DFT results

Within HSE, PbHf3O8 (Pmmm) is found to have a total magnetic moment per atom of 0.0 μ_B/atom.
Within r²SCAN, Cd2Li14Mg4Si7Te28Zn (114) (#82) (remark: perhaps lowered by a distortion) is found to have a specific surface energy of 0.4 J/m2.